Calculated properties

monoclinic TiYCsSe₄ (P2₁/m)
functional: r2SCAN+rVV10
electron density of states mass: 3.0 m_e
effective density of conduction states at 300 K: 1.3e+20 per cm³
distance to the next conduction band: 0.07 eV
hole mass: 1.2 m_e
hole density of states mass: 2.7 m_e
effective density of valence states at 300 K: 1.1e+20 per cm³

Tl2HfCl4F2 (C2/m)
functional: r2SCAN+rVV10
electron density of states mass: 1.6 m_e
effective density of conduction states at 300 K: 5.2e+19 per cm³
distance to the next conduction band: 0.91 eV
hole mass: 1.8 m_e
hole density of states mass: 7.4 m_e
effective density of valence states at 300 K: 5e+20 per cm³